Simulation summary

Compound, Case, Theory, Remark, Activation energy of non-dissociative desorption at 250 °C (Arrhenius) [eV], log10 k_des (k_des in s⁻¹) for desorption of the intact molecule at 150 °C, log10 k_des (k_des in s⁻¹) for desorption of the intact molecule at 250 °C, log10 k_des (k_des in s⁻¹) for desorption of the intact molecule at 350 °C, log10 k_des (k_des in s⁻¹) for desorption of the intact molecule at 450 °C
amorphous SiO2 with 4.1 OH per 100 Å² of surface, "HfCl4 adsorbed, 1.45 nm² cell", transition-state theory on HSE06-D3(BJ)//r2SCAN+rVV10, not checked against measurements; one patch of a glass that a learned potential made; the slab has a lower form, 1.25, 2.5, 5.4, 7.3, 8.7